Calculations on RaV₂(P₂O₇)₂ (space group P1̄) with r2SCAN+U yield an EFG tensor eigenvalue Vzz for Ra of 32.7 ×10²¹ V/m², an asymmetry parameter of the electric field gradient at Ra of 0.65, an EFG tensor eigenvalue Vzz for V of -8.33 ×10²¹ V/m², an asymmetry parameter of the electric field gradient at V of 0.21, an absolute value of the nuclear quadrupole coupling constant of vanadium of 10.5 MHz and a highest V NQR frequency of 2.23 MHz.